Calculated properties

Formula, Space group, Functional, Electronic permittivity, Ionic permittivity, Refractive index, Birefringence, Reflectance below the gap, Electronic polarisability [Å³ per formula unit]
O6Ti2W, "C2/m, no. 12", r2SCAN+U and HSE06, 9.03, 49.7, 3.00, 0.234, 0.251, 16.7